First-principles data

We ran PBEsol on the band of the antisymmetric deformation of CH3 bonded to In (4 modes per cell) at the reacting site after the step O-H* + InMe3 → O-InMe2* + CH4 on hydroxylated (-111) surface of monoclinic HfO2 with 2.3 terminal OH/nm² and 2.3 bridging OH/nm² (1.3 nm² cell) (remark: not checked against measurements; another conformer than in r2SCAN+rVV10; noisy force constants; the product may have lower forms; rough, from few k-points) and found that its infrared intensity (per cell, summed over both in-plane directions) is 2.7 km/mol.